First-principles data

trigonal GaTeSiAs in P3m1, 2D slab, thickness 1 layer by r2SCAN+D3(BJ) (remark: doubtful) → E_vac − E_VBM 5.7 eV
Ca2SiS4 in Fddd, (010) surface, 11.9 Å film by r2SCAN+D3(BJ)-ATM → E_vac − E_VBM 6.2 eV
orthorhombic calcium peroxide (CaO2) in Immm, (001) slab, 13.7 Å thick film by HSE06 → E_vac − E_VBM 4.8 eV
ScTlGeCl6, film, in (11-20) orientation,, ca. 10 Å thick, in the ordered crystal's own setting by r2SCAN → E_vac − E_VBM 6.9 eV
Y2Se3 in C2/c, (010) surface, 6.0 Å film by HSE06 → E_vac − E_VBM 5.8 eV
orthorhombic Ag3BrI2(010) surface in Imm2, 13.5 Å thick film by HSE06 → E_vac − E_VBM 6.7 eV
monoclinic Sc3NO3(010) surface in P2_1/m, 6.3 Å thick film by HSE12 → E_vac − E_VBM 5.9 eV
Rb2CdF2Cl2, film, in (100) orientation,, thickness ≈ 9 Å, indices referred to the ordered cell, Hg substituted for the outermost Cd by HSE12s → E_vac − E_VBM 6.6 eV
InAlN2 in Pna21, (010) surface, 10.0 Å film by HSE12s → E_vac − E_VBM 6.3 eV
LaBrI2, sheet by PBEsol → E_vac − E_VBM 6.2 eV
V2CdBr6, neutral vanadium-on-Br antisite defect (next to 3 V) in a sheet, 27-atom supercell by HSE06 (remark: not the ground state; doubtful) → E_vac − E_VBM 5.4 eV
calcium iodide (CaI2), Se substituting for I in a sheet, 1-in-24 replacement by HSE06 (remark: doubtful) → E_vac − E_VBM 7.3 eV